{"compound": "MoV₂TiN₄", "space_group": "P3m1", "method": "HSE", "density of states within about 0.4 eV of the Fermi level [states/eV per atom]": 0.253}
{"compound": "Pd₅CoAs", "space_group": "P4/mmm", "system": "neutral Pd_As, 28 atoms/cell", "method": "r²SCAN+rVV10", "density of states within about 0.4 eV of the Fermi level [states/eV per atom]": 0.636, "net spin moment of the cell [μB]": 0.000, "largest spin moment on one atom [μB]": 2.414}
{"compound": "Os₇Yb₄Ge₆", "space_group": "Im3̄m", "method": "HSE", "density of states within about 0.4 eV of the Fermi level [states/eV per atom]": 0.587}
{"compound": "Sc₃SiSe₂", "space_group": "Immm", "method": "HSE", "density of states within about 0.4 eV of the Fermi level [states/eV per atom]": 0.272, "shear modulus (Hill average) [GPa]": 57.90, "Young's modulus (Hill average) [GPa]": 141.7, "Poisson's ratio (Hill average)": 0.224}
{"compound": "Pd5AgSi", "space_group": "P4/mmm", "method": "AM05", "density of states within about 0.4 eV of the Fermi level [states/eV per atom]": 0.577}
{"compound": "Sn₄Zn₃AgCa₂", "space_group": "C222", "system": "Bi_Sn (site 3 of 3), 1 out of 12", "method": "HSE", "density of states within about 0.4 eV of the Fermi level [states/eV per atom]": 0.186}
{"compound": "ZnRh₂Y₃Mg₃", "space_group": "P31m", "system": "Ti_Y, 1 out of 9", "method": "GGA-PBEsol", "density of states within about 0.4 eV of the Fermi level [states/eV per atom]": 0.689}
{"compound": "Ga6Al2N5As3", "space_group": "P1", "system": "neutral N vacancy (site 1 of 5), 32-atom cell", "method": "DFT-LDA", "density of states within about 0.4 eV of the Fermi level [states/eV per atom]": 0.130}
{"compound": "Cu₂Au₁₃", "space_group": "P1̄", "system": "In_Au (site 6 of 7), 1 out of 26", "method": "r²SCAN+SOC", "density of states within about 0.4 eV of the Fermi level [states/eV per atom]": 0.276}
{"compound": "MgLa7", "space_group": "Fm-3m", "system": "neutral La vacancy (next to 10 La and 2 Mg), 32-atom cell", "method": "rMS-RPBEl", "density of states within about 0.4 eV of the Fermi level [states/eV per atom]": 1.371}
{"compound": "Pd3Bi2S2", "space_group": "C2/m", "system": "Mn substituting for Pd (site 2 of 3), 1 in 12", "method": "HSE12s", "density of states within about 0.4 eV of the Fermi level [states/eV per atom]": 0.268, "spin polarisation near the Fermi level [%]": -5.16, "net spin moment of the cell [μB]": 4.071, "largest spin moment on one atom [μB]": 4.220}
{"compound": "SnAu₂Ba", "space_group": "P6₃/mmc", "method": "GGA-PBEsol", "density of states within about 0.4 eV of the Fermi level [states/eV per atom]": 0.505, "shear modulus (Hill average) [GPa]": 19.85, "Young's modulus (Hill average) [GPa]": 52.85, "elastic constant C11 [GPa]": 91.20, "elastic constant C12 [GPa]": 48.67, "elastic constant C13 [GPa]": 35.29}
{"compound": "L12 Pd₃Ti", "method": "HSE", "remark": "doubtful: the average over energy may be far from the value at the Fermi level itself, and can even change the other way", "density of states within about 0.4 eV of the Fermi level [states/eV per atom]": 0.547}
{"compound": "Ag4GeSb3Te8", "space_group": "R-3m", "system": "Se substituting for Te (next to 3 Ag and 3 Sb), 1 in 16", "method": "r²SCAN+SOC", "density of states within about 0.4 eV of the Fermi level [states/eV per atom]": 0.270}
{"compound": "CrZr₂LaN₄", "space_group": "P2₁/m", "system": "neutral La_Zr, 32 atoms/cell", "method": "HSE", "density of states within about 0.4 eV of the Fermi level [states/eV per atom]": 0.266, "spin polarisation near the Fermi level [%]": -10.72, "net spin moment of the cell [μB]": 11.71}
{"compound": "Ru4Cu3O12", "space_group": "Im-3", "system": "S substituting for O, 1 in 24", "method": "HSE", "density of states within about 0.4 eV of the Fermi level [states/eV per atom]": 0.152}
{"compound": "Al₃Ga₄Ba", "space_group": "P4/mmm", "system": "Sn_Al (8-fold site), 1 out of 12", "method": "r²SCAN+SOC", "density of states within about 0.4 eV of the Fermi level [states/eV per atom]": 0.266}
{"compound": "WV₆Ge", "space_group": "Pm3̄", "system": "Mn_W, 1 out of 4", "method": "HISS", "density of states within about 0.4 eV of the Fermi level [states/eV per atom]": 0.527}
{"compound": "AlAu₂Pd₃", "space_group": "C2/m", "system": "neutral V_Al, 36 atoms/cell", "method": "MS-B86bl", "density of states within about 0.4 eV of the Fermi level [states/eV per atom]": 0.350}
{"compound": "WC-type VN", "space_group": "P-6m2", "method": "DFT-LDA", "density of states within about 0.4 eV of the Fermi level [states/eV per atom]": 0.252}
{"compound": "Cr₄WHf", "space_group": "F4̄3m", "system": "Cu_Cr, 1 out of 16", "method": "r²SCAN", "density of states within about 0.4 eV of the Fermi level [states/eV per atom]": 0.856}
{"compound": "Ta2NbWIr", "space_group": "Fmm2", "method": "rMS-RPBEl", "density of states within about 0.4 eV of the Fermi level [states/eV per atom]": 0.617}
{"compound": "Pd₆TaMg", "space_group": "P4/mmm", "system": "Mn_Mg, 1 out of 4", "method": "r²SCAN", "density of states within about 0.4 eV of the Fermi level [states/eV per atom]": 0.472, "spin polarisation near the Fermi level [%]": 2.73, "net spin moment of the cell [μB]": 4.424, "largest spin moment on one atom [μB]": 4.350}
{"compound": "TiHf₃N₂", "space_group": "Amm2", "system": "neutral V_N (next to 4 Hf and 2 Ti), 24 atoms/cell", "method": "r²SCAN", "density of states within about 0.4 eV of the Fermi level [states/eV per atom]": 0.480}
{"compound": "Sc12TiIn3", "space_group": "P4/mmm", "method": "r²SCAN+SOC", "density of states within about 0.4 eV of the Fermi level [states/eV per atom]": 1.357}
{"compound": "MgAu7Al2", "space_group": "Fmmm", "system": "Zn substituting for Au (11-fold site), 1 in 21", "method": "r²SCAN", "density of states within about 0.4 eV of the Fermi level [states/eV per atom]": 0.273}
{"compound": "Y3O", "space_group": "R-3c", "system": "F substituting for O, 1 in 8", "method": "r²SCAN", "density of states within about 0.4 eV of the Fermi level [states/eV per atom]": 1.008}
{"compound": "ZnPt₉Sc₂", "space_group": "P4/mmm", "system": "neutral V_Pt (site 2 of 4), 24 atoms/cell", "method": "DFT-LDA", "density of states within about 0.4 eV of the Fermi level [states/eV per atom]": 0.671}
{"compound": "Pt2AuCu5", "space_group": "I4/mmm", "method": "HSE", "density of states within about 0.4 eV of the Fermi level [states/eV per atom]": 0.243}
{"compound": "PuH2", "space_group": "Fm-3m", "system": "neutral H vacancy, 24-atom cell", "method": "MVS", "remark": "not the ground state", "density of states within about 0.4 eV of the Fermi level [states/eV per atom]": 0.552, "spin polarisation near the Fermi level [%]": 44.95, "net spin moment of the cell [μB]": 39.05, "largest spin moment on one atom [μB]": 4.845}
{"compound": "Cu₆ScO₈", "space_group": "Fm3̄m", "system": "neutral V_Cu, 30 atoms/cell", "method": "DFT-LDA", "density of states within about 0.4 eV of the Fermi level [states/eV per atom]": 0.413}
{"compound": "NbW3S6Se2", "space_group": "Imm2", "method": "v2-sregTM", "remark": "doubtful", "density of states within about 0.4 eV of the Fermi level [states/eV per atom]": 0.267}